r2SCAN run on VZr16Pb15O48 [P1] finished: bulk modulus = 111 GPa
r2SCAN run on SnAlTi6 [P-6m2] finished: bulk modulus = 124 GPa
r2SCAN run on V3Mo2B6 [Cmmm] finished: bulk modulus = 305 GPa
r2SCAN run on Eu3LiO4 [Pnma] finished: bulk modulus = 99 GPa
r2SCAN+rVV10 run on chalcopyrite GaCuTe2 finished: bulk modulus = 58 GPa [measured: bulk modulus 44 GPa (chalcopyrite)]
r2SCAN+rVV10 run on BiCoO3 [Pnma] finished: bulk modulus = 206 GPa
r2SCAN run on Hf3MgN [Cmcm] finished: bulk modulus = 123 GPa
r2SCAN run on Zn3MgO4 [Cm] finished: bulk modulus = 144 GPa